DFT results

DFT-r2SCAN predicts that an O atom (bonded to 2 Ga and 1 Zn; 3.82 Å from the defect) at an O vacancy (charge +2; the missing O was bonded to 1 In, 1 Ga and 2 Zn; nearest metals Zn at 2.2 Å, Zn at 2.4 Å, In at 2.4 Å, Ga at 3.0 Å and In at 3.6 Å) in InGaZnO4 (amorphous) (remark: not checked against measurements; a learned potential made the glass; includes a lasting rearrangement of the glass; without the cell's charged background, about 0.2 eV higher per unit of positive charge; with the core hole its sign may differ) has an initial-state O 1s binding-energy shift (relative to its element's mean in the defect-free film) of -0.01 eV and an initial-state O 1s binding-energy shift (relative to the same atom without the defect) of -0.20 eV. rev-vdW-DF2 gives the band of the O-H stretch of weakly hydrogen-bonded OH bonded to Si (the lower in wavenumber of 2 such; one mode per cell) at the reacting site after the step Hf-O-H* + ZrCl4 → Hf-O-ZrCl3* + HCl (earlier: HfCl4 binds at O-H and loses Cl as HCl, then H2O replaces the grafted group's Cl with OH, releasing HCl (three times)) on low-cristobalite SiO2(101) (single-silanol coverage: 4.9 nm⁻²) (lateral cell size 1.6 nm²) (remark: such values missed their lab check in r2SCAN+rVV10; the product may have lower forms) a harmonic wavenumber of 3479 cm-1. DFT-r2SCAN gives an In atom (bonded to 7 O; 2.68 Å from the defect) at interstitial H (charge -1; as a hydroxyl; nearest metals In at 2.4 Å, In at 2.6 Å, In at 2.7 Å, In at 2.8 Å and Ga at 3.1 Å) in amorphous InGaO_x (In/Ga = 2/1) (remark: not checked against measurements; a learned potential made the glass; metals trap two of the electrons, and in HSE06 such forms are almost never as stable as charge +1; without the cell's charged background, about 0.2 eV higher per unit of positive charge; with the core hole its sign may differ) an initial-state In 1s binding-energy shift (relative to its element's mean in the defect-free film) of -0.02 eV and an initial-state In 1s binding-energy shift (relative to the same atom without the defect) of 0.30 eV. harmonic transition-state theory on r²SCAN+rVV10//rev-vdW-DF2 predicts that breakdown of CCHCHC already adsorbed on molybdenum (321) into CHCHC* and adsorbed C (remark: the same calculation in rev-vdW-DF2 missed its lab check on barriers) has a log10 of the forward rate constant in s⁻¹ (200 °C) of 4.4, a log10 of the forward rate constant in s⁻¹ (300 °C) of 5.9, a log10 of the forward rate constant in s⁻¹ (400 °C) of 6.9 and a log10 of the backward rate constant in s⁻¹ (300 °C, per site at unit coverages) of 4.3. HSE06+rVV10 on r²SCAN+rVV10 geometries gives one Pd atom on a free-standing 1H-MoTe2 monolayer with a top-bottom Te vacancy pair at the closest possible separation (adsorption geometry, 61-atom sheet under periodic boundary conditions) a highest filled level relative to the vacuum (on the atom's side) of -5.25 eV and a lowest empty level relative to the vacuum (on the atom's side) of -3.78 eV. rev-vdW-DF2 gives the reaction CH3CH2CH* → CH3CH2C* + H* on N/Ti-terminated TiN(100) (remark: this method missed its lab check) an activation barrier from the adsorbed reactant of 0.97 eV. B3LYP-D4/C-PCM gives the first saddle point along the reaction coordinate for Si–O cleavage by OH⁻ in water (SiO2 modeled as a Si(OH)2F-OSiH3 cluster) (1 further explicit water, etchant at 1 mol/L, associative path; at this point: Si-O forms and H transfer) a Si-O distance (bond to the leaving group) of 1.635 Å, a magnitude of the imaginary frequency of 189 cm-1, a Si-O distance (forming bond) of 2.441 Å and an angle between the forming bond and the bond to the leaving group of 86 degrees. r²SCAN+rVV10 with HSE06 band edges predicts that Ba on W's site in 2H-WSe2 (P63/mmc) has a transition level above valence band (-1/-2) of 1.01 eV and a transition level below conduction band (-1/-2) of 0.49 eV. rev-vdW-DF2 predicts that C2H5(ads) on IrAl(110), mixed Al–Ir termination (simulation cell of 1.02 nm² in the surface plane) has a work function (1.0 per nm²) of 4.99 eV, a mean Bader charge per adsorbate (1.0 per nm²) of -0.17 e, a work function (2.0 per nm²) of 4.81 eV, a mean Bader charge per adsorbate (2.0 per nm²) of -0.18 e, a work function (2.9 per nm²) of 4.66 eV and a mean Bader charge per adsorbate (2.9 per nm²) of -0.19 e. transition-state theory on rev-vdW-DF2//r²SCAN+rVV10 (no better than guessing on published processes) predicts that the initial uptake of bis(ethylcyclopentadienyl)ruthenium after the inhibitor thiophene (100 Pa; a full layer wherever it stays) on bare Ru(0001) surface versus a methylated amorphous SiO2 surface used to model SiOCH, with 2.8 Si-CH3 and 1.4 OH per nm² (precursor supplied at 10 Pa) (remark: this method missed its lab check on sticking probabilities; first steps on ideal surfaces, not a film's selectivity; one patch of a glass that a learned potential made; the slab may have a lower form; this approach missed its lab check on selectivity; uptake on Ru(0001) is rough; uptake on SiOCH may be too high) has a log10 of the uptake rate on Ru(0001) over that on SiOCH (250 °C) of 12.5 and a log10 of the uptake rate on Ru(0001) over that on SiOCH (350 °C) of 9.8. DFT-HSE06 predicts that the Be_i defect in Si (silicon) (lowest formation energy configuration for each q) has a relaxation volume (charge +1, Fermi level at the valence band top) of 4.6 Å³, a relaxation volume (charge +1, Fermi level at the conduction band bottom) of 1.8 Å³, a slope of the formation energy with tensile biaxial strain in the (001) plane (charge +1, Fermi level at the valence band top) of -36 meV/%, a slope of the formation energy with tensile strain under uniaxial stress along [110] (charge +1, Fermi level at the valence band top, minimum over orientations) of -46 meV/% and a slope of the formation energy with tensile strain under uniaxial stress along [110] (charge +1, Fermi level at the valence band top, maximum over orientations) of 13 meV/%. r²SCAN+rVV10 with HSE06 band edges predicts that the Cr_In defect in ordered In0.75Al0.25As (P-43m, No. 215) (chemically ordered alloy, growth conditions giving the lowest formation energy, Δμ(Cr) = -0.08 eV, Δμ(In) = 0 eV with respect to elemental Cr and In) (remark: not checked against measurements) has a formation energy with Fermi level at valence band top (charge +1) of 1.09 eV, a formation energy with Fermi level at valence band top (charge 0) of 1.38 eV, a formation energy with Fermi level at valence band top (charge -1) of 2.16 eV, a formation energy with Fermi level at valence band top (charge -2) of 3.80 eV and a formation energy with Fermi level in mid gap of 1.38 eV. r²SCAN on r²SCAN+rVV10 geometries predicts that a C atom (in C5H7O2; bonded to O and 2 C; one of 2 alike) of reacted acetylacetone (enol) (split into C5H7O2 (on Hf) and H (on O)) on OH-terminated m-HfO2(001) (7.6 bridging OH nm⁻²) (θ = 0.95 nm⁻²) (remark: other products may be lower) has a Bader charge of C (ground state) of 0.79 e, a Bader charge of C (with the core hole, counting its charge) of -0.32 e, an adsorbate's gain of Bader electrons with the core hole (which overstates the charge transfer) of 0.15 and a range of the initial-state C 1s shifts over the like atoms (highest less lowest) of 0.11 eV. DFT-HSE06 gives the Ni_Ge defect in zinc blende Ge0.5Si0.5 (F-43m, No. 216) a distance from the Ni atom to its nearest neighbour, Si (charge 0) of 2.21 Å, a displacement of the Ni atom from the lattice site (charge 0) of 0.21 Å, a distance from the Ni atom to its nearest neighbour, Si (charge -1) of 2.21 Å, a displacement of the Ni atom from the lattice site (charge -1) of 0.16 Å, a distance from the Ni atom to its nearest neighbour, Si (charge -2) of 2.17 Å and a displacement of the Ni atom from the lattice site (charge -2) of 0.08 Å. a collision-limit estimate on r²SCAN-D4//PBE0-D3(BJ) gives the gas-phase reaction MgCp(OtBu) → MgCp + OtBu (remark: not checked against measurements) a log10 of an upper bound on the high-pressure rate constant in s⁻¹ (200 °C) of -22.7, a log10 of an upper bound on the high-pressure rate constant in s⁻¹ (300 °C) of -15.3 and a log10 of an upper bound on the high-pressure rate constant in s⁻¹ (400 °C) of -10.1. a collision-limit estimate on CCSD(T)//PBE0-D3(BJ) predicts that the gas-phase reaction CoCp(CO)(PF3) → CoCp(PF3) + CO (remark: not checked against measurements) has a log10 of an upper bound on the high-pressure rate constant in s⁻¹ (200 °C) of -1.9, a log10 of an upper bound on the high-pressure rate constant in s⁻¹ (300 °C) of 1.7 and a log10 of an upper bound on the high-pressure rate constant in s⁻¹ (400 °C) of 4.3.